First-principles data

Calculations on a Ga atom (bonded to 4 O; 3.27 Å from the defect) at an O vacancy (charge 0; the missing O was bonded to 1 In, 1 Ga and 1 Zn; nearest metals Zn at 1.7 Å, In at 1.7 Å, Ga at 2.8 Å, In at 3.1 Å and Ga at 3.3 Å) in amorphous InGaZnO4 of low density (5.24 g/cm³) with LAK on r2SCAN geometries (remark: such values missed their lab check; a learned potential made the glass) yield a quadrupole coupling C_Q of ⁷¹Ga of 18.7 MHz.

With r²SCAN, we obtain for a Tiᵢ center in 3C-carborundum in F-43m, No. 216 (remark: this charge state isn't settled) a distance from the Ti atom to its nearest neighbour, C (charge +2) of 1.93 Å, a distance from the Ti atom to its nearest neighbour, C (charge +1) of 1.91 Å and a distance from the Ti atom to its nearest neighbour, C (charge 0) of 1.91 Å.

Calculations on oxygen vacancy in amorphous mixed In–Ga oxide, metal ratio In:Ga = 1:2 (mean across sites) with HSE06 (relaxed in HSE06) (remark: a learned potential made the glass; probably too shallow; leaves out levels buried in the valence band, so may be too shallow; some of its traps are shallow in r2SCAN, and may ionise in a larger cell) yield a filled Kohn-Sham defect level relative to the conduction band minimum (charge 0) of -1.82 eV.

Calculations on La in place of Ti in the TiN(111)/Hf₀.₅Zr₀.₅O₂ (orthorhombic)/TiN(111) heterostructure with a surplus of 5.6 O per nm² (electrode termination layer at interface 1, bonded to 3 N and 3 O atoms, sheet density 6.3×10¹³/cm²) with HSE06 (remark: one site in one model; run without spin; only its sign was checked against measurements) yield a shift of the electron barrier (positive if the effective work function rises) of 0.16 eV.

With harmonic transition-state theory on RPBE//rev-vdW-DF2, we obtain for CH₂CNH* → CH₂CN* + H* on the Al-terminated RuAl(100) surface a log10 of the forward rate constant in s⁻¹ (200 °C) of -2.1, a log10 of the forward rate constant in s⁻¹ (300 °C) of 0.7, a log10 of the forward rate constant in s⁻¹ (400 °C) of 2.6, a log10 of the backward rate constant in s⁻¹ (300 °C, per site at unit coverages) of 1.9 and a log10 of the reaction probability per collision from the gas (300 °C) of -2.9.

With r²SCAN, we obtain for 1H-CaAlSi (DFT-r2SCAN optimised crystal structure) a ballistic conductance per area (across the (0001) plane) of 0.292 ×10¹⁵ S/m², a ballistic conductance per area (across the (10-10) plane) of 0.428 ×10¹⁵ S/m², a ballistic conductance per area (across the (11-20) plane) of 0.424 ×10¹⁵ S/m² and a ballistic conductance per area (across the (10-11) plane) of 0.396 ×10¹⁵ S/m².

Calculations on a single layer of NbOI₂-type NbOI₂ (biaxial strain: +2%, polarization reversal: uniform, lattice: fixed) with r2SCAN+rVV10 (remark: not checked against measurements) yield a switching barrier of 68.73 meV per 8-atom cell.

Calculations on a Zn atom (bonded to 4 O; 3.59 Å from the defect) at an O vacancy holding one H (charge +1; as H on metal; the missing O was bonded to 4 Zn; nearest metals Zn at 2.1 Å, Zn at 2.3 Å, Zn at 2.4 Å, Zn at 2.6 Å and Zn at 3.3 Å) in amorphous In-Ga-Zn oxide (In:Ga:Zn = 1:1:4) with r²SCAN (remark: such values missed their lab check; a learned potential made the glass; includes a lasting rearrangement of the glass) yield a quadrupole coupling C_Q of ⁶⁷Zn of -22.4 MHz and a field-gradient asymmetry η of 0.51.

With r2SCAN+rVV10, we obtain for the reaction Hf-O + HCl → Hf-Cl + H-O of one molecule with one Hf-O bond in amorphous HfO2 (at one 2.12 Å bond picked as typical, with the attacked Hf bonded to 7 O, and the leaving O to 4 Hf at angles of 97°, 103° and 104° to the bond) (remark: this method missed its lab check on reaction energies; a learned potential made the glass; other bonds change too; the search is unsure in glasses with a metal; the molecule falls apart with no barrier; the attacked bond doesn't fully break; includes a lasting rearrangement of the glass) a free energy of reaction (each gas at 1 bar, 25 °C) of 2.46 eV, a free energy of reaction (each gas at 1 bar, 400 °C) of 3.10 eV and a free energy of reaction (each gas at 1 bar, 900 °C) of 3.92 eV.

With rev-vdW-DF2//r2SCAN+rVV10, we obtain for the reaction Sn(py)* + pyridine(g) → Sn(py)2* (py = pyridine) at a top Sn atom (originally bonded to 6 F) on SnF₄ (001) surface (A = 1.65 nm² per surface cell) (remark: not checked against measurements; a state may be metastable) a reaction energy of the ligand's uptake of -0.68 eV.

With B2GP-PLYP-D3(BJ)//ωB97X-D3(BJ), we obtain for the gas-phase dissociative electron attachment e⁻ + SnCl(OMe) → Sn(OMe)⁻ + Cl (remark: not checked against measurements) a thermochemical threshold energy at 0 K of 3.29 eV.

Calculations on AuGa₂ in Fm-3m, No. 225 with RPBE + Boltzmann transport (remark: the same calculation in r2SCAN missed its lab check) yield an electron mean free path at 295 K, as ρλ over the phonon-limited resistivity of 8.90 nm and a current-weighted electron mean free path at 295 K of 9.36 nm.

With HISS, we obtain for a V_O filled by one H in amorphous In-Zn-O, In:Zn = 1:2 (mean across sites) (remark: a learned potential made the glass; not checked against measurements; some of its traps are shallow in r2SCAN, and may ionise in a larger cell) a transition level below conduction band (+1/-1) of -0.72 eV and a transition level below conduction band (+1/-1, after any downhill hop at each charge) of -0.76 eV.

Calculations on (cyclopentadienyl)tris(dimethylamido)hafnium adsorbed on a full inhibitor layer of acetic acid (bound by AcOH + OH* → C2H3O2* + H2O; 3.4 per nm²), less one molecule per cell, on a-SiO₂ with an OH site density of 4.1 sites/nm² (slab cell with a surface area of 1.45 nm²) with optB88-vdW//r2SCAN+rVV10 (remark: not checked against measurements; one patch of a glass that a learned potential made; the slab has a lower form) yield a molecular adsorption energy (negative if bound) of -1.21 eV.

Calculations on cyclo[C(CH(CH₃)₂)CHCHC(CH₃)(O)CHCH]_ad → cyclo[C(CH(CH₃)₂)CHCC(CH₃)(O)CHCH]_ad + H_ad on the (10-15) surface of Ru with RPBE//rev-vdW-DF2 yield an activation barrier from the adsorbed reactant of 1.05 eV.

Calculations on a Ti_Ga center in wurtzite gallium mononitride in P6₃mc, No. 186 (under the most favourable growth conditions for the dopant, Δμ_Ti = -2.6 eV and Δμ_Ga = 0 eV relative to the elemental phases) with r2SCAN with HSE06 band edges (remark: not checked against measurements) yield a formation energy with Fermi level at valence band top (charge +1) of -1.19 eV and a formation energy with Fermi level in mid gap of 0.42 eV.